## Be₃Co (I4/mmm)
r²SCAN results
density: 4.32 g/cm3
formation energy with respect to competing phases: 6 meV atom⁻¹
density of states at the Fermi energy: 0.31 per eV per atom

## GeAs₂Se₄ (R3̄m)
HSE06 results
theoretical band-gap energy: 0.68 eV

## olivine-type Mn₂GeSe₄
HSE06 results
theoretical minimum direct band gap: 1.40 eV
theoretical E_g^SOC: 1.33 eV

## Ti4VGe3 (P-31m), (10-10) surface
r²SCAN results
work function φ: 4.76 eV